First-principles data

Task: estimate the ωB97X-D3(BJ) result for the gas-phase oxidative addition Ru(tmm)(CO)2 + CH3CH2I → Ru(C2H5)(tmm)I(CO)2 (tmm: trimethylenemethane).
Answer: Ru Hirshfeld charge (first reactant) 0.34 e, r(C-I) for the reacting bond of reactant 2 2.13 angstrom, Mayer bond order of the reacting C-I bond in the second reactant 1.03 and Hirshfeld charge q(C) at the reaction centre of the second reactant -0.08 e

Task: estimate the ωB97X-D3(BJ) result for the gas-phase reaction Ru(tmm)(CO)2 + HOSiH2OSiH2OH → RuH(OSiH2OSiH2OH)(tmm)(CO)2 (second reactant: a molecular model of a pair of neighbouring silanols; surface modeled: silica; tmm: trimethylenemethane).
Answer: Ru Hirshfeld charge (first reactant) 0.34 e, r(H-O) for the reacting bond of reactant 2 0.97 angstrom and Mayer bond order of the reacting H-O bond in the second reactant 0.93

Q: What does ωB97X-D3(BJ) give for the gas-phase oxidative addition Ru(C2H5)Cp(CO) + CH3OH → RuH(C2H5)(CH3O)Cp(CO)?
A: The Ru Hirshfeld charge (first reactant) is 0.29 e, the r(O-H) for the reacting bond of reactant 2 is 0.96 angstrom, the Mayer bond order of the reacting O-H bond in the second reactant is 0.98 and the Hirshfeld charge at the O center of the second reactant is -0.26 e.

Task: estimate the ωB97X-V result for the gas-phase reaction Ru(cymene) + Si(OH)4 → RuH(OSi(OH)3)(cymene) (second reactant: a molecular model of a silanol, in a model with no Si-H; surface modeled: silica; cymene: p-cymene).
Answer: Ru Hirshfeld charge (first reactant) 0.19 e

Task: estimate the ωB97X-D3(BJ) result for the gas-phase oxidative addition Ru(tmm)(CO)2 + NH3 → RuH(NH2)(tmm)(CO)2 (tmm: trimethylenemethane).
Answer: Ru Hirshfeld charge (first reactant) 0.34 e, r(N-H) for the reacting bond of reactant 2 1.01 angstrom, Mayer bond order of the reacting N-H bond in the second reactant 1.00 and Hirshfeld charge at the N center of the second reactant -0.33 e

Q: What does ωB97X-D3(BJ) give for the gas-phase oxidative addition Ru(CH2CHCHCH2)(CO)2 + SiH4 → RuH(CH2CHCHCH2)(SiH3)(CO)2?
A: The Ru Hirshfeld charge (first reactant) is 0.31 e, the r(Si-H) for the reacting bond of reactant 2 is 1.48 angstrom, the Mayer bond order of the reacting Si-H bond in the second reactant is 0.96 and the Hirshfeld charge at the Si center of the second reactant is 0.29 e.

Q: What does ωB97X-D3(BJ) give for the gas-phase reaction Ru(dmbd)(CO)2 + Si(NH2)(OSiH3)3 → RuH(NHSi(OSiH3)3)(dmbd)(CO)2 (second reactant: a molecular model of an amino group on oxide; surface modeled: silicon oxynitride; dmbd: 2,3-dimethylbutadiene)?
A: The Ru Hirshfeld charge (first reactant) is 0.30 e, the r(H-N) for the reacting bond of reactant 2 is 1.01 angstrom and the Mayer bond order of the reacting H-N bond in the second reactant is 0.93.

Task: estimate the ωB97X-D3(BJ) result for the vapor-phase oxidative addition (OA) step Ru(CO)4 + CH3OH → RuH(CH3O)(CO)4.
Answer: Ru Hirshfeld charge (first reactant) 0.13 e, r(O-H) for the reacting bond of reactant 2 0.96 angstrom, Mayer bond order of the reacting O-H bond in the second reactant 0.98 and Hirshfeld charge at the O center of the second reactant -0.26 e

Task: estimate the ωB97X-D3(BJ) result for the addition reaction RuO4 + SiH2Cl2 → RuO3(SiH2ClO)Cl in the gas phase.
Answer: Ru Hirshfeld charge (first reactant) 1.07 e, r(Si-Cl) for the reacting bond of reactant 2 2.04 angstrom, Mayer bond order of the reacting Si-Cl bond in the second reactant 1.18 and Hirshfeld charge at the Si center of the second reactant 0.35 e

Task: estimate the ωB97X-D3(BJ) result for the gas-phase reaction Ru(C2H5)Cp(CO) + Si(OH)2(OSiH3)2 → RuH(OSi(OH)(OSiH3)2)(C2H5)Cp(CO) (second reactant: a molecular model of a geminal silanol; surface modeled: silica).
Answer: Ru Hirshfeld charge (first reactant) 0.29 e, r(H-O) for the reacting bond of reactant 2 0.96 angstrom and Mayer bond order of the reacting H-O bond in the second reactant 0.93